At the PBEsol level, Ga3PAsBi [Imm2] shows a G_H of 31.44 GPa, a VRH Young's modulus of 80.46 GPa, an isotropic Poisson ratio (VRH) of 0.280, a polycrystalline longitudinal sound velocity of 4.161 km/s, a speed of sound (shear waves, polycrystal) of 2.302 km/s and a Debye temperature derived from elastic moduli of 263.1 K.
According to N12, Sc2InAlN4 [P2/m] has a G_H of 129.9 GPa, a VRH Young's modulus of 324.2 GPa, an isotropic Poisson ratio (VRH) of 0.248, a polycrystalline longitudinal sound velocity of 8.328 km/s and a speed of sound (shear waves, polycrystal) of 4.820 km/s.